DFT results

Within PET-OMat-S (machine-learned potential), TaVPd [No. 99] is found to have a mean atomic volume of 16 A^3/atom.
Ti3Pd4 [I4/mmm] was studied in EAM (force field) (remark: doubtful: the cell is unstable against strain in DFT), where its second-order elastic constant C44 equals 79.62 GPa and its ν (Hill average) equals 0.408.
Within rev-vdW-DF2, cubic gallium(III) antimonide is found to have a calculated E_gap of 0.0 eV. In the lab, it shows a band gap of 0.7 eV (ZnS type, 298 K).
Sr4AuCu3 [Pmm2] was studied in r2SCAN, where its near-Fermi-level density of states (DOS, window half-width ≈ 0.2 eV) equals 0.527 states/eV per atom.
C2HgN2S2 [No. 64] was studied in GW (G0W0 from HSE06), where its calculated E_gap equals 3.5 eV.
Within HSE06, Ba2SrAg3In9 [No. 42] (remark: doubtful: it includes the strain energy of another functional's geometry) is found to have a formation enthalpy of -0.4 eV atom⁻¹.
Within r2SCAN, Y3GaO6 [Cmc21] (at 10 GPa) is found to have a median of the optical transition energies of 10.16 eV.
BaMg2LaFe [No. 123] (+2% biaxial strain in the (001) plane) was studied in MACE-MPA-0 (machine-learned potential), where its mean atomic volume equals 30 A^3/atom.